LDA gives BaBi2HfO6 (No. 146) (+2.25% shear deformation between [0001] and [1-100]) (remark: doubtful) an electron effective mass of 1.01 electron masses.
mBJ predicts that C12H10Cl2HgN2O4 (No. 2) has an electron effective mass of 5.66 electron masses.
PBEsol predicts that ZrNbMn2 (No. 141) (ferromagnetic order) has a magnetic moment of 0.09 μB per atom.
r²SCAN gives RbKGeF6 (No. 149) an elastic constant C33 of 16.76 GPa, an elastic constant C44 of 10.05 GPa, a Poisson's ratio (Hill average) of 0.322, a longitudinal speed of sound in a polycrystal of 3.260 km/s, a transverse speed of sound in a polycrystal of 1.671 km/s and an elastic Debye temperature of 209.2 K.